β-Si3N4(0001) surface terminated with 6.0 NH2 and 6.0 NH per nm², band of the twist of NH2 bonded to Ru and Si (mixed with the rock of CH3 bonded to C; 2 modes per cell) at the reacting site after the step Ru(dmbd)(CO)3 → Ru(dmbd)(CO)2* + CO (dmbd = 2,3-dimethylbutadiene), 1.5 nm² supercell | r2SCAN+rVV10 (remark: not checked against measurements; the product may have lower forms) | out-of-plane IR intensity per cell 16 km/mol
α-cristobalite SiO2(101) with 4.9 single silanols per nm², band of the bend of OH bonded to Si (the highest in wavenumber of 3 such; 2 modes per cell) at the reacting site after the step Ge-O-H* + HfCl4 → Ge-O-HfCl3* + HCl (earlier: GeCl4 binds at O-H and loses Cl as HCl, then H2O replaces the grafted group's Cl with OH, releasing HCl (three times)), 1.6 nm² cell | DFT-PBEsol (remark: not checked against measurements; the product may have lower forms; rough, from few k-points) | in-plane infrared intensity Ix + Iy per cell 170 km/mol
bare Si(001)-2×1, band of the wag of AsH2 bonded to Si (one mode per cell) at the reacting site after the step AsH3(g) → AsH2* + H* (at the two atoms of one dimer (bare Si and bare Sn)), 2.4 nm² supercell | r2SCAN+rVV10 (remark: not checked against measurements; the product may have lower forms) | out-of-plane IR intensity per cell 5.3 km/mol
amorphous InGaZnO4 surface with 6.9 OH groups per nm², band of the bend of OH bonded to Ga and In (the highest in wavenumber of 3 such; one mode per cell) at the reacting site before the step O-H* + AlMe3 → O-AlMe2* + CH4, 1.2 nm² supercell | DFT-PBEsol (remark: not checked against measurements; one small patch, and a learned potential made the glass; rough, from few k-points) | in-plane infrared intensity Ix + Iy per cell 130 km/mol